First-principles data

* Cu2InSn (100) surface (Pmmn, orthorhombic), 6.1 Å thick: LDA (remark: doubtful: it includes the strain energy of another functional's geometry) surface energy 1.3 J/m²
* AsHf2NiP (10-10) surface (P6_3/mmc, hexagonal), 13.0 Å thick: HISS (remark: doubtful: it includes the strain energy of another functional's geometry) surface energy 2.1 J/m²